[r2SCAN+D4] tetragonal LiAlSiO₄ (I4̄, #82): density = 2.63 g/cm³, energy above competing phases = 50 meV/atom [observed: LiAlSiO4 (eucryptite, R-3): density = 2.661 g/cm³ (calculated from X-ray cell)]
[r2SCAN meta-GGA] hexagonal ThAu₂ (P6/mmm, #191): bulk modulus = 116 GPa
[HSE06 hybrid DFT] tetragonal CaSbF₇ (P4₂/m, #84): computed least direct gap = 6.45 eV
[r2SCAN+D4] cubic SF₄ (I4̄3m, #217): formation energy = -1.7 eV per atom
[HSE06 hybrid DFT] tetragonal Cd₂AsCl (P4̄m2, #115): computed band gap = 1.3 eV
[HSE06 hybrid DFT] monoclinic KSb (P2₁/c, #14): computed least direct gap = 1.25 eV [observed: band gap = 0.9 eV]
[r2SCAN meta-GGA] monoclinic PdP₂ (C2/c, #15): density = 5.52 g/cm³, energy above competing phases = -166 meV/atom, cohesive energy = 4.12 eV/atom [observed: density = 5.631 g/cm³ (monoclinic, single crystal, X-ray density, single-crystal X-ray diffraction)]
[r2SCAN meta-GGA] RbKFe2O4 (I-4): formation energy = -1.8 eV per atom